Computed values

magnesium titanate in P-1 by r²SCAN → energy above hull 134 meV/atom, cohesive energy 6.09 eV/atom, density 2.81 g/cm³; vs experimental value: MgTiO3 (R-3): density 4 g/cm³
As3Cu4O12Pb in P-1 by HSE → theoretical least direct gap 1.24 eV
C2Ga2MoTi3 in P3m1 by r²SCAN → states at the Fermi level 0.24 per eV per atom
Ge7Ti4Zn in I-4m2 by r²SCAN → plasma frequency 2.60 eV, rms Fermi velocity 3.39 ×10⁵ m/s, resistivity times mean free path 26.5 ×10⁻¹⁶ Ω m², lowest plasma frequency 1.51 eV, highest plasma frequency 3.00 eV, resistivity times mean free path along best axis 20.3 ×10⁻¹⁶ Ω m²
CMgSbSc2 in P4/mmm, 121Sb Mössbauer parameters by r²SCAN → isomer shift against InSb (Sb) 1.74 mm/s, quadrupole coupling (Sb) 2.31 mm/s, field gradient Vzz (Sb) -5.27 ×10²¹ V/m², field gradient's asymmetry (Sb) 0.00
La3OP2 in Pnma by r²SCAN → volume 25.0 Å³/atom
Al11Ga in P6/mmm by r²SCAN → mean Bader charge (Ga) -0.25 e, mean Bader charge (Al) 0.02 e
AlGaNiPd in P4mm by r²SCAN → electrons per atom (filled shells, Ni 3d) 8.9, band centre from the Fermi level (filled shells, Ni 3d) -2.25 eV, electrons per atom (filled shells, Pd 4d) 9.3, band centre from the Fermi level (filled shells, Pd 4d) -4.00 eV, electrons per atom (filled shells, Ga 4s) 1.0, band centre from the Fermi level (filled shells, Ga 4s) -7.87 eV
FeTe3Ti in P2_1/m by r2SCAN+rVV10 → energy of formation -0.51 eV/atom
Ag9Ge2O8(NO3) in P1 by r²SCAN → nearest neighbours (N–O) 1.25 Å, nearest neighbours (Ge–O) 1.76 Å, nearest neighbours (Ag–O) 2.12 Å
GaRuZn2 in P2_1/m by r²SCAN → electrons per atom (filled shells, Ga 4p) 2.6, band centre from the Fermi level (filled shells, Ga 4p) -4.33 eV
BiFO2Pb in P3m1 by HSE → theoretical band gap 3.13 eV
MnPuS3Tl in P2_1/m by r2SCAN+rVV10 → electron mass (along b) 5.2 m_e
VMoPt4 in P4/mmm by r²SCAN → energy of formation -0.47 eV/atom
perovskite holmium manganite by r2SCAN+U → bulk over shear modulus 2.24, longitudinal sound speed 6.00 km/s, transverse sound speed 3.18 km/s, mean sound speed 3.55 km/s, Debye temperature 472 K, minimum lattice thermal conductivity 1.4 W/(m K)
AlMg5Ni6 in Immm by r²SCAN → plasma frequency 5.43 eV, rms Fermi velocity 6.84 ×10⁵ m/s, resistivity times mean free path 12.5 ×10⁻¹⁶ Ω m², lowest plasma frequency 5.21 eV, highest plasma frequency 5.55 eV, resistivity times mean free path along best axis 11.9 ×10⁻¹⁶ Ω m²